DFT results

r²SCAN gives orthorhombic Hf₂TaNb₂N₅ (hafnium tantalum niobium nitride) (space group Imm2) a cell volume per atom of 11.0 A^3/atom. PET-MAD-S 1.6 (machine-learned potential) gives Ge3CSi12 (space group R3) a cell volume per atom of 17.4 A^3/atom. PET-OMAD-S (machine-learned potential) gives hexagonal Cs₂GeCS (space group P6̄m2) a cell volume per atom of 25.5 A^3/atom. PBE+D3(BJ) gives Ge4S7Se (space group P3m1) a cell volume per atom of 19.7 A^3/atom.